Calculated properties

r²SCAN+rVV10//rev-vdW-DF2 run on conversion of one MoO2I2(g) with 3 CH3CH2OH(g) to Mo(s), releasing 3 CH3CHO(g), 2 H2O(g) and 2 HI(g) (remark: this method missed its lab check, putting depositions too far uphill) finished: ΔE_elec of reaction = 3.50 eV, thermodynamic driving force as ΔG of reaction at 200 °C, each gas at 1 bar = 0.93 eV, thermodynamic driving force as ΔG of reaction at 300 °C, each gas at 1 bar = 0.49 eV, thermodynamic driving force as ΔG of reaction at 400 °C, each gas at 1 bar = 0.06 eV
PBE0-D3(BJ)//ωB97X-D3(BJ) run on gas-phase dissociative electron attachment e⁻ + SiH2(OtBu) → SiH2 + OtBu⁻ (remark: not checked against measurements) finished: thermochemical threshold at 0 K = 2.14 eV
optB88-vdW//rev-vdW-DF2 run on cyclo-C(CC)CCC(CH3)(O)CHCH adsorption structure on Ru(10-11) (remark: the same calculation in rev-vdW-DF2 missed its lab check) finished: formation energy referenced to gas-phase CH4, H2O and H2 = 9.33 eV
rev-vdW-DF2//r²SCAN+rVV10 run on clean m-HfO2(-111), etch step CH2F2(g) → CH2F (on 1 Hf and 1 O) + F (on 1 Hf) (CH2F2 breaking its C-F bond), 1.31 nm² slab cell (remark: not checked against measurements) finished: intrinsic activation energy (relative to the adsorbed reactant) = 1.17 eV, E_TS relative to the separated reactants = 0.52 eV, energy barrier for the back reaction = 2.52 eV, E_a,overall (largest rise from any state to a later one) = 1.17 eV
r²SCAN+rVV10 run on bare Si(001)-2×1 surface, reaction BH3(g) → BH2* + H* (dissociative adsorption; BH2 goes to the Ge atom and H to the Si atom) at the two atoms of one dimer (bare Si and bare Ge), in-plane supercell area 2.36 nm² (remark: other bonds change too) finished: difference in zero-point energy between the product and the separated reactants (product minus reactants) = 0.08 eV
r²SCAN+rVV10 run on gaseous acetone, C atom (bonded to O and 2 C), isolated molecule finished: d_C-O = 1.21 Å, carbon–carbon bond length = 1.51 Å
r²SCAN+rVV10 run on methylated amorphous SiO2 with 2.8 Si-CH3/nm² and 1.4 OH/nm² (model of SiOCH), reaction O-H* + RuO4 → O-RuO3(OH)*, in-plane cell area 1.45 nm² (remark: one patch of a glass that a learned potential made; the slab may have a lower form) finished: d(H–O) of the new bond in the product = 0.97 Å, d(Ru–O) of the new bond in the product = 2.01 Å
transition-state theory on r²SCAN+rVV10 run on bare C54-phase TiSi2(001), Hf(NO3)4 adsorbed, 1.57 nm² slab cell, gas phase at 10 Pa (remark: not checked against measurements; a lower, reacted state exists; a structure isn't fully relaxed; includes a rearrangement of the surface; the slab has a lower form) finished: log10(θ) at adsorption-desorption equilibrium for the intact molecule, 250 °C, reactions ignored = 0.0
rev-vdW-DF2 run on I-adsorbed IrSi(011) (Si termination, axis order b < a < c), slab cell with a surface area of 1.57 nm² finished: electron work function at a surface coverage of 0.6 nm⁻² = 5.13 eV, layer-averaged Bader charge of the adsorbates at a surface density of 0.6 nm⁻² = -0.47 e, electron work function at a surface coverage of 2.5 nm⁻² = 5.26 eV, layer-averaged Bader charge of the adsorbates at a surface density of 2.5 nm⁻² = -0.36 e, electron work function at a surface coverage of 3.8 nm⁻² = 5.22 eV, layer-averaged Bader charge of the adsorbates at a surface density of 3.8 nm⁻² = -0.32 e
r2SCAN run on V_O with 2 La replacing 2 adjacent Hf near the a-HfO2/a-InGa3Zn2O8 interface, at a depth of 0.2 Å in amorphous HfO2 from interface 1 (remark: one site in one model; shallow levels aren't counted; includes a wider rearrangement of the stack) finished: lowest-formation-energy charge state across the whole amorphous InGa3Zn2O8 band gap = 0.00 e
DD-r²SCAN run on 4H-SiC (P63mc), F interstitial defect complexed with an O interstitial defect (F_i–O_i), most favourable atomic arrangement for each defect charge (remark: not checked against measurements) finished: relaxation volume of the defect with charge +1, electron chemical potential at the VBM = 16.4 Å3, trace of the relaxation volume tensor for q = +1, E_F at the CBM = 16.9 Å3, strain derivative of the defect formation energy, dE_f/dε, for biaxial tension in the (001) plane, q = +1, E_F at the VBM = -453 meV/%, lowest slope of formation energy vs. tensile strain among defect orientations, uniaxial stress along [100], charge +1, Fermi level at the valence band maximum = -210 meV/%, max ∂E_form/∂ε for [100] uniaxial stress, tension positive, maximum taken over orientations, charge state q = +1, ε_F = VBM = -123 meV/%
TASK on r²SCAN+rVV10 geometries run on 2H-MoSe2:Re (P63/mmc, [Re] = 3.2×10²⁰ cm⁻³, 2% of Mo sites), layered crystal in bulk form, neutral dopant superlattice, r2SCAN+rVV10 cell parameters of the undoped host, SOC excluded (remark: not checked against measurements; its carriers are neither clearly free nor bound) finished: energy of the conduction valley at 0.25 of the way from K to H relative to the band edge (undoped host) = 0.032 eV, depth of the valence valley at K below the valence band edge (undoped host) = 0.330 eV, change on doping in the depth of the valence valley at K below the valence band edge = -0.004 eV
r²SCAN on r²SCAN+rVV10 geometries run on amorphous InGaZnO4 with 6.9 OH groups/nm², N atom (in C8H25N4Sn; bonded to H, 2 C and Sn; donating an H bond to O) of reacted Sn(NMe2)4 (turned into C8H25N4Sn (with H from the slab, on Ga and O)), θ = 0.86 nm⁻² (remark: one small patch, and a learned potential made the glass; the surface is metastable, as it has a lower form; other products may be lower) finished: ground-state partial charge on N from Bader analysis = -1.25 e, atoms-in-molecules (AIM) charge on N with the core vacancy present and its charge counted = -1.22 e, number of electrons gained by the adsorbate on core-hole formation from Bader analysis, which overestimates the charge transfer = 0.16
rev-vdW-DF2 run on reaction H2* + Cl* → HCl* + H* on Si-terminated hexagonal MoSi2(10-11) (remark: this method missed its lab check; the surface itself rearranges) finished: barrier height from the separately adsorbed reactants = 1.17 eV
RPBE//rev-vdW-DF2 run on reaction SiCl* → Cl* + Si* on Ru/Si-terminated CsCl-type RuSi(110) finished: reaction barrier measured from the adsorbed reactant = 1.05 eV
ωB97X-D3(BJ) run on gaseous WH3⁺, quintet, rearranged, cation of: tungsten trihydride (remark: a ground state's spin is unsure) finished: harmonic frequency ω_1 (of 6 modes, lowest first) = 361 1/cm, harmonic frequency ω_2 (of 6 modes, lowest first) = 362 1/cm, harmonic frequency ω_3 (of 6 modes, lowest first) = 1041 1/cm, harmonic frequency ω_4 (of 6 modes, lowest first) = 1508 1/cm, harmonic frequency ω_5 (of 6 modes, lowest first) = 2088 1/cm, harmonic frequency ω_6 (of 6 modes, lowest first) = 3528 1/cm
B2GP-PLYP-D3(BJ)//ωB97X-D3(BJ) run on the gas-phase ion-pair formation e⁻ + HfF3(OH) → HfF2(OH)⁺ + F⁻ + e⁻ (remark: not checked against measurements) finished: thermochemical threshold at 0 K = 11.03 eV
rev-vdW-DF2 run on clean tungsten (110) surface, ordered monolayer of the phosphonic acid C2H7O3P (R-PO(OH)2 → RPO3H* + ½ H2, R = ethyl), Γ = 3.54 molecules nm⁻², 1/cell (remark: this kind of calculation missed its lab check) finished: SAM thickness (uncoated surface's top atom to molecules' top atom, H atoms excluded) = 4.5 Å
ωB97M-V//ωB97X-D3(BJ) run on gas-phase ion-pair dissociation e⁻ + AsH3 → AsH2⁺ + H⁻ + e⁻ (remark: not checked against measurements) finished: thermochemical threshold at 0 K = 11.64 eV
HSE06 run on Y2Au2In (P4/mbm), r2SCAN-relaxed structure finished: Fermi velocity averaged over the Fermi surface = 6.00 ×10⁵ m/s
ωB97X-D3(BJ) run on gaseous GaMe(NEt2), name: (diethylamido)(methyl)gallium finished: Ga(center)–C(ligand) distance = 1.998 Å, Ga–N interatomic distance = 1.847 Å, carbon–gallium–nitrogen angle = 115 °
transition-state theory on rev-vdW-DF2//r²SCAN+rVV10 run on bare TiN(100) surface, reaction Ru(PhEt)(Et-chd) → Ru(PhEt)* + Et-chd* (Ru(PhEt)(Et-chd) = (1-ethyl-1,4-cyclohexadiene)(ethylbenzene)ruthenium) at a full inhibitor layer of acetic acid (bound by AcOH → C2H3O2* + ½ H2; 5.6 per nm²), 1.78 nm² slab cell, gas phase at 10 Pa (remark: not checked against measurements; a structure isn't fully relaxed; from a constrained structure, not a true saddle; its electronic state is in doubt; with estimated vibrations) finished: Arrhenius activation energy of the surface reaction starting from the adsorbed state at 250 °C = 5.26 eV, log10 of the surface reaction rate constant relative to the adsorbed state, k in s⁻¹, T = 250 °C = -36.8
PBE0-D3(BJ) on r²SCAN+rVV10 geometries run on amorphous AlN, one H2O molecule, at one cell's lowest site, centred 2.48 Å from the nearest atom of the undisturbed glass, closest contact H to N 1.62 Å (remark: not checked against measurements; a learned potential made the glass; bonds of the glass change; for the intact gas, which may also react with the glass) finished: gas insertion energy E_ins (w.r.t. the free gas, negative for binding) = -0.33 eV
r2SCAN run on interstitial O at the coincidence interface of Al3Sc(111) with N-terminated WC-type TaN(0001), areal solute density 1/0.87 nm⁻², commensurate 1:4 surface cells, θ = 0°, ε(TaN) = -1.6%, -1.6% (remark: not checked against measurements; an idealized interface, with no sites tried inside the TaN) finished: segregation energy at the most stable site, relative to an interstitial site in bulk Al3Sc (negative = favourable) = -1.18 eV
PBEsol run on rutile TiO2 with 1 Ti replaced by Hf in a supercell of 8 formula units, stress-free, space group C2/m, the ideal rutile cell's axes a ≤ b, single domain at 0 K and fixed strain (remark: the same calculation in r2SCAN+rVV10 missed its lab check; undoped rutile TiO2 comes out much too soft) finished: smallest eigenvalue of the static dielectric tensor = 152, intermediate principal component of the diagonalized static dielectric tensor = 243, static dielectric constant κ along the highest-permittivity principal axis = 335
PBE0-D3(BJ) on r²SCAN+rVV10 geometries run on hydrogenated amorphous silicon, with 10% H (modelled as H12Si108), one CO2 molecule, at one cell's lowest site, centred 2.8 Å from the nearest atom of the undisturbed glass, closest contact O to Si 2.87 Å (remark: not checked against measurements; a learned potential made the glass; for the intact gas, which may also react with the glass) finished: gas insertion energy E_ins (w.r.t. the free gas, negative for binding) = 0.47 eV
ωB97M-V/SMD//B3LYP-D4 run on second transition state in the aqueous cleavage of the Si-Cl bond of Si(OSiH3)3-Cl (a cluster model of SiO2 with leftover Cl) by acid hydrolysis with H3O⁺, 3 further explicit waters, etchant at 1 mol/L, associative path; at this point: Si-Cl breaks and H transfer finished: Si–Cl(leaving group) Wiberg bond index = 0.31, IAO charge on the central Si atom = 1.85 e, IAO charge on the leaving Cl = -0.60 e
PBE0-D3(BJ) run on gaseous CoCl2(NH3) finished: smallest Co-Cl interatomic distance, central atom to ligand = 2.140 Å, maximum Co-Cl distance between the central atom and its ligands = 2.152 Å, R(Co-N), central atom-ligand = 2.070 Å, intrinsic atomic orbital charge on the central Co = 1.18 e, QTAIM charge on the central Co = 1.17 e
HSE06 at r²SCAN's lattice run on rutile GeO2 (P42/mnm), H interstitial defect (H_i), Cs-symmetric defect, net charge +1 finished: H–O bond length at the defect = 0.985 Å, H···O distance from the defect H atom to the nearest acceptor it points toward = 1.937 Å
r2SCAN run on amorphous indium gallium zinc oxide with an atomic ratio of In:Ga:Zn = 5:1:6, O atom (neighbours Zn at 1.95 Å (which has 4 O), Zn at 2.03 Å (4 O), Zn at 2.10 Å (4 O), In at 2.12 Å (4 O); 2.12 Å from the defect) at an O vacancy (charge +2; the missing O was bonded to 2 In and 2 Zn; nearest metals Zn at 2.0 Å, Zn at 2.4 Å, In at 2.4 Å, In at 2.7 Å and Zn at 3.0 Å) (remark: such values missed their lab check; a learned potential made the glass) finished: ¹⁷O quadrupole coupling C_Q (eQV_zz/h) = -1.49 MHz, asymmetry parameter of the nuclear quadrupole interaction = 0.10
optB88-vdW//rev-vdW-DF2 run on the reaction SiHOC(CF3)(CHC(CF3)(O))* → SiOC(CF3)(CHC(CF3)(O))* + H* on Ir(211) (remark: not checked against measurements) finished: ΔE_rxn (species adsorbed separately) = -1.11 eV
harmonic transition-state theory on r²SCAN+rVV10//rev-vdW-DF2 run on elementary step CHNC* + * → CH* + CN* on Rh(111) (remark: the same calculation in rev-vdW-DF2 missed its lab check on barriers; the slab's lower magnetic state isn't used) finished: lg(k_fwd/s⁻¹) at 200 °C = 7.4, lg(k_fwd/s⁻¹) at 300 °C = 8.5, lg(k_fwd/s⁻¹) at 400 °C = 9.2, log10 of the reverse rate constant in s⁻¹ at 300 °C, per site at unit coverages = 0.1